The Zr_C defect in 4H-SiC (4H polytype, C k site, charge state +1, 1 unpaired electron, Zr relaxed off-site) was studied in HSE06 hybrid DFT (remark: from a small supercell, whose images affect the defect strongly), where its interatomic distance between Zr and the closest of the carbon atoms neighboring it or its unrelaxed position equals 2.32 Å, its Zr–C stretching force constant for the nearest C among the neighbors of Zr and of its initial site equals 9.3 eV/Å², its interatomic distance between Zr and the closest of the silicon atoms neighboring it or its unrelaxed position equals 2.34 Å, its Zr–Si stretching force constant for the nearest Si among the neighbors of Zr and of its initial site equals 13.9 eV/Å², its distance r(Zr–Si) for the 2nd to 3rd nearest of the Si atoms adjacent to Zr or to its site before relaxation equals 2.35 Å and its Zr–Si stretching force constant for the 2nd to 3rd nearest Si atoms among the neighbors of Zr and of its initial site equals 16.2 eV/Å².